r²SCAN + Landauer transport predicts that C at the Σ11 (332)[1-10] symmetric tilt grain boundary in bcc Mo (interstitial, 1.07 solute atoms per nm²) (remark: this method missed its lab check on pure metals' clean boundaries; may not be converged) has a solute-induced increase in specific grain boundary resistance of 0.017 fΩ m², a specific resistance (resistance × area) of 0.931 fΩ m², a mean electron reflectance of 52.8 % and a Landauer conductance per unit cross-sectional area of 0.5675 ×10¹⁵ S/m².